DFT results

Formula  Symmetry  Functional  Result
Pd2Pt9Au  P4/mmm  r2SCAN meta-GGA  site moments (Pd) 0.21 μB
V2MoRh  P4/mmm  r2SCAN meta-GGA  site moments (V) 0.41 μB; site moments (Mo) -0.23 μB; site moments (Rh) 0.17 μB
Mg2GaCrN4  Pmn2_1  r2SCAN meta-GGA  site moments (Cr) 0.84 μB
NiRh5Zn4  P4/mmm  r2SCAN meta-GGA  site moments (Ni) 1.18 μB
NaCoH2BP2O9  P2_1/c  r2SCAN+U  site moments (Co) 2.62 μB
Yb2AmNbO6  Pc  r2SCAN meta-GGA  site moments (Am) 5.90 μB; site moments (Nb) 0.11 μB
KLiPuCl6  P-31c  r2SCAN+U  site moments (Pu) 3.86 μB
Sr4TiOsO8  Cmmm  r2SCAN meta-GGA  site moments (Ti) -0.04 μB; site moments (Os) 0.95 μB